Crystal	Symmetry	System	Theory	Remark	Result
NbN	P-62m	tantalum atom occupying a niobium lattice site (Ta_{Nb}) (3-fold site), substitution level 1/18	r2SCAN+SOC	-	density of states within about 0.4 eV of the Fermi level 0.137 states/eV per atom
HfTa7C8	P2/m	-	r2SCAN+SOC	-	density of states within about 0.4 eV of the Fermi level 0.289 states/eV per atom
VPd6Sb	P4/mmm	neutral antimony-on-vanadium antisite (Sb_{V}), simulation box of 32 atoms	HSEsol	-	density of states within about 0.4 eV of the Fermi level 0.310 states/eV per atom; spin polarisation near the Fermi level 15.63 %; net spin moment of the cell 6.665 μB; largest spin moment on one atom 2.084 μB
Sc2IrCu	P4/mmm	neutral iridium-on-copper antisite (Ir_{Cu}), simulation box of 32 atoms	r2SCAN meta-GGA	-	density of states within about 0.4 eV of the Fermi level 0.520 states/eV per atom
Rh2ZnGe	Fm-3m	neutral germanium-on-zinc antisite (Ge_{Zn}), simulation box of 32 atoms	DFT-LDA	-	density of states within about 0.4 eV of the Fermi level 0.557 states/eV per atom
Zr2Ti2GeSi	P4mm	-	HSE06 hybrid DFT	-	density of states within about 0.4 eV of the Fermi level 0.629 states/eV per atom
MgCd2Sn2Se5	Cm	neutral tin monovacancy (V_{Sn}) (site 2 of 2), simulation box of 30 atoms	vdW-DF	-	density of states within about 0.4 eV of the Fermi level 0.246 states/eV per atom
CaNiCu4	P-6m2	-	HSE06 hybrid DFT	-	density of states within about 0.4 eV of the Fermi level 0.245 states/eV per atom
In2Se	P63/mmc	-	r2SCAN meta-GGA	doubtful	density of states within about 0.4 eV of the Fermi level 0.254 states/eV per atom
L12 NbRh3	-	palladium atom occupying a niobium lattice site (Pd_{Nb}), 25% Pd doping	r2SCAN meta-GGA	-	density of states within about 0.4 eV of the Fermi level 0.927 states/eV per atom
HfAu2Al	Fm-3m	-	r2SCAN meta-GGA	-	density of states within about 0.4 eV of the Fermi level 0.267 states/eV per atom
Mg3Cu2Zn2P4	P-3m1	-	GGA-PBEsol	-	density of states within about 0.4 eV of the Fermi level 0.075 states/eV per atom
Pd6NiCu	P4/mmm	Ir substituting for Ni, 1 in 4	GGA-PBEsol	-	density of states within about 0.4 eV of the Fermi level 1.385 states/eV per atom; spin polarisation near the Fermi level -19.81 %; net spin moment of the cell 6.307 μB; largest spin moment on one atom 0.885 μB
Co2AgS4	I41/amd	lead atom occupying a silver lattice site (Pb_{Ag}), substitution level 1/4	HISS	-	density of states within about 0.4 eV of the Fermi level 0.139 states/eV per atom
HfCuGaAl	Pmmm	-	DFT-LDA	-	density of states within about 0.4 eV of the Fermi level 0.361 states/eV per atom
TaW3MoN5	P3m1	-	r2SCAN+D3(BJ)-ATM	-	density of states within about 0.4 eV of the Fermi level 0.440 states/eV per atom